Computed values

formula & case & theory & remark & result \\
\hline
gaseous WF5(SMe)⁺ & doublet, cation of: pentafluoro(methanethiolato)tungsten & ωB97X-D3(BJ) & - & zero-point energy correction 1.389 eV \\
gaseous InH2I & name: dihydridoiodoindium & ωB97X-D3(BJ) & - & zero-point energy correction 0.344 eV \\
gaseous RuBr(CO)3 & name: bromotricarbonylruthenium & ωB97X-D3(BJ) & - & zero-point energy correction 0.706 eV; lowest harmonic vibrational frequency 47 cm⁻¹; harmonic wavenumber of the highest-frequency mode 2255 cm⁻¹ \\
gaseous YH2(OH)⁻ & doublet, anion of: dihydrido(hydroxo)yttrium & ωB97X-D3(BJ) & - & zero-point energy correction 0.540 eV; lowest harmonic vibrational frequency 186 cm⁻¹; harmonic wavenumber of the highest-frequency mode 4022 cm⁻¹ \\
gaseous CoOI2 & name: diiodooxocobalt & ωB97X-D3(BJ) & a ground state's spin is unsure & zero-point energy correction 0.094 eV \\
gaseous PbOCl⁺ & singlet, rearranged, cation of: chlorooxolead & ωB97X-D3(BJ) & - & zero-point energy correction 0.091 eV \\
gaseous Si(NMe2)(OMe)3 & name: (dimethylamino)trimethoxysilane & ωB97X-D3(BJ) & - & zero-point energy correction 5.799 eV \\
gaseous TeF6⁻ & doublet, anion of: tellurium hexafluoride & ωB97X-D3(BJ) & - & zero-point energy correction 0.281 eV; lowest harmonic vibrational frequency 107 cm⁻¹; harmonic wavenumber of the highest-frequency mode 584 cm⁻¹ \\
gaseous AlMe2(iBu)⁻ & doublet, anion of: isobutyldimethylaluminium & ωB97X-D3(BJ) & the ion is at best metastable & zero-point energy correction 5.203 eV \\
gaseous Ti(OiPr) & name: isopropoxotitanium & ωB97X-D3(BJ) & a ground state's spin is unsure & zero-point energy correction 2.664 eV \\
gaseous GaMeI2⁺ & doublet, cation of: diiodo(methyl)gallium & ωB97X-D3(BJ) & - & zero-point energy correction 1.026 eV; harmonic wavenumber of the highest-frequency mode 3193 cm⁻¹ \\
gaseous MnO2⁻ & quintet, anion of: manganese dioxide & ωB97X-D3(BJ) & - & zero-point energy correction 0.123 eV \\